Crystal, Space group, Functional, Remark, Formation energy per atom [eV/atom]
NiCdF6, R-3, DFT-HSE06, -, -1.9
HfPt2S3Se3, P3m1, DFT (LDA), doubtful: it includes the strain energy of another functional's geometry, -0.8
Ta2AuAl, I4/mmm, vdW-DF3-opt1, -, -0.2
SrTlO6Cl, P312, DFT-PBEsol, doubtful: two programs disagree under PBEsol, -0.6
CoFe7, Fm-3m, r2SCAN+rVV10, -, 0.1
Nb4Ru5Pt, C2/m, DFT-r2SCAN, -, -0.4
Ni2Cu2Al3, I4mm, DFT-HSE06, -, -0.4
Ca3Y, P4/mmm, optPBE-vdW, -, 0.1
YCrB4, Cmmm, DFT-PBEsol, -, -0.7
La2NiCuSi4, Amm2, DFT-r2SCAN, -, -0.8
Sc2InAl2N5, P-1, N12, -, -0.9
CoNi2AuIn2, P-4m2, MACE-MPA-0 (machine-learned potential), not the ground state, 0.1
Fe6PdPt3Ni4, P1, DFT-PBEsol, -, -0.1
Sc2Se2S, R3m, rev-vdW-DF2, -, -1.8
PtIn3, I4/mmm, BLYP, -, 0.0
In3Ga3P2Sb3As, P1, DFT-r2SCAN, -, -0.3